Calculated properties

When MgSc4Ir2 (R-3m) is calculated with DFT (PBEsol), the incompressibility is 109 GPa.

We ran hybrid DFT (HSE06) on Hf3VO8 (Pm) and found that its maximum spin magnetic moment on a single atom is 0.983 μ_B.

We ran DFT (LDA) on BaSrAgBi (F-43m) (+2% biaxial strain in the (111) plane) and found that its atomic volume is 32.8 A^3/atom.

When Ag2SnSSe2 (Cmc21) is calculated with DFT (r2SCAN), the ΔEf is -0.29 eV atom⁻¹.

As measured, unstrained Ni0.75Au0.25 (alloy, Fm-3m) has a saturation moment per atom of 0.32 μB (quenched solid solution, from saturation magnetisation extrapolated to 0 K). When Ni3Au (P63/mmc) (on the lattice of Ni3In) is calculated with DFT (LDA), the magnetic moment is 0.40 μB per atom.

We ran r2SCAN+D3(BJ) on C6H6N2O2 (Pna21) and found that its lowest ω_opt(Γ) (< 0 if imaginary) is 35.08 cm⁻¹.

We ran r2SCAN+D3(BJ) on C16H6N4O4 (P21) (at 6 GPa) and found that its unit-cell edge length a is 3.353 angstrom, its unit-cell parameter b is 8.228 angstrom, its c-axis lattice parameter is 18.97 angstrom, its crystal density is 2.032 g/cm^3, its average nearest-neighbor distance ⟨dNN⟩ is 1.200 angstrom and its d_min(O–first shell) is 1.220 angstrom.

We ran DFT (PBEsol) on Mg2NiCu (Fm-3m) and found that its C44 is 71.77 GPa and its polycrystalline Poisson's ratio ν (Hill average) is 0.309.